Simulation summary

formula & space group & case & method & result & measured \\
\hline
hexagonal WO$_3$ (tungsten oxide) & P6$_3$22 & on the lattice of TeO3 & HSE06+BSE & reflectance R at λ = 589 nm 27.26 %; real part of the complex refractive index at 589 nm 3.185 & unstrained WO3 (P21/c): refractive index = 2.3 \\
monoclinic CaO$_4$ (calcium oxide) & P2/m & - & r²SCAN+D3(BJ) & reflectance R at λ = 589 nm 31.47 %; real part of the complex refractive index at 589 nm 0.332; extinction coefficient k at 589 nm 0.404; real part of the complex refractive index at 193 nm 1.988; extinction coefficient k at 193 nm 0.259 & - \\
NdRh6Ge4 & P-6m2, no. 187 & at 12 GPa & PBEsol & reflectance R at λ = 589 nm 53.03 %; real part of the complex refractive index at 589 nm 3.475; extinction coefficient k at 589 nm 3.094; real part of the complex refractive index at 193 nm 1.942; extinction coefficient k at 193 nm 1.993 & - \\
orthorhombic Ca$_2$CdCuO$_4$ (calcium cadmium copper oxide) & Cmmm & - & TM & reflectance R at λ = 589 nm 23.92 %; real part of the complex refractive index at 589 nm 2.080; extinction coefficient k at 589 nm 1.204; real part of the complex refractive index at 193 nm 1.887; extinction coefficient k at 193 nm 0.877 & - \\